Simulation summary

Sc$_{5}$Co$_{2}$Ag (space group Fmmm, #69), point defect Pd$_\text{Ag}$, substitution level 1/4 by SevenNet-0 (machine-learned potential) => substitution energy -1.19 eV
Rh$_{3}$GeBi$_{2}$ (space group Cm, #8), point defect Pb$_\text{Bi}$, substitution level 1/12 by PBEsol => substitution energy 0.24 eV
Sr$_{3}$CaHf$_{4}$O$_{12}$ (space group Pm, #6), point defect Lu$_\text{Hf}$ (site 2 of 2), substitution level 1/8 by PET-OMat-S+D3(BJ) (machine-learned potential) => substitution energy 1.73 eV
MgCd$_{7}$Te$_{8}$ (space group Fmm2, #42), point defect Sb$_\text{Te}$ (site 1 of 4), substitution level 1/24 by LDA (remark: doubtful: it includes the strain energy of another functional's geometry) => substitution energy 1.48 eV
Y4Ag3Zn (space group P4/mmm), Au substituting for Zn, 1 in 4 by SCAN+rVV10 (remark: doubtful: it includes the strain energy of another functional's geometry) => substitution energy -1.37 eV
ScTi$_{2}$Ru$_{3}$ (space group P4/mmm, #123), point defect Ni$_\text{Ru}$ (next to 6 Ru and 8 Ti), substitution level 1/12 by r²SCAN => substitution energy 0.72 eV
WAl$_{5}$ (space group P6$_{3}$22, #182), point defect Fe$_\text{Al}$ (site 2 of 3), substitution level 1/40 by PBEsol (remark: doubtful) => substitution energy 0.60 eV
InSbTe$_{2}$ (space group P4/mmm, #123), point defect Si$_\text{Sb}$, substitution level 1/8 by PBEsol (remark: doubtful) => substitution energy 0.66 eV